Simulation summary

Formula  Case  Method  Remark  Result
Mo(110) (clean surface)  N atom (bonded to 2 C and Si, and to Mo of the surface; one of 2 alike) of intact adsorbed SiMe2(NMe2)2, at a coverage of 0.89/nm²  r²SCAN ΔSCF on r²SCAN+rVV10 geometries  its lab check passed, but had no case like this; at best metastable, as a reacted form is lower  N 1s BE (vs. EF, one-point calibration to experiment) 399.91 eV
otherwise chlorine-terminated Si(001)-2×1 surface  reaction CH3* + H* → CH4(g) (recombinative desorption) at the two atoms of one dimer (Si-CH3 and Si-H), 2.36 nm² supercell  rev-vdW-DF2//r²SCAN+rVV10  r2SCAN+rVV10 missed its lab check on barriers; the reference surface relaxed to a lower form  barrier height ΔE‡ 2.67 eV; reverse activation energy relative to the adsorbed products 0.95 eV